We ran transition-state theory on r²SCAN+rVV10 (no better than guessing on published processes) on the initial uptake of SiH3Cl with no inhibitor on Si(100)-(2×1), with one Cl on each dimer atom versus amorphous SiO2 with 4.1 OH per nm² (precursor at 10 Pa) (remark: this method missed its lab check on sticking probabilities; first steps on ideal surfaces, not a film's selectivity; one patch of a glass that a learned potential made; the limits are for a further step that takes 1 s or no time; the slab has a lower form; this approach missed its lab check on selectivity) and found that its lower bound of the common logarithm of the Cl-terminated Si to SiO2 uptake-rate ratio at T = 400 °C is -22.0, its lower bound of the common logarithm of the Cl-terminated Si to SiO2 uptake-rate ratio at T = 500 °C is -20.9, its lower bound of the common logarithm of the Cl-terminated Si to SiO2 uptake-rate ratio at T = 600 °C is -20.0, its upper bound of log₁₀ of the uptake rate on chlorine-terminated silicon relative to SiO2 at 400 °C is -6.4, its upper bound of log₁₀ of the uptake rate on chlorine-terminated silicon relative to SiO2 at 500 °C is -5.5 and its upper bound of log₁₀ of the uptake rate on chlorine-terminated silicon relative to SiO2 at 600 °C is -4.8.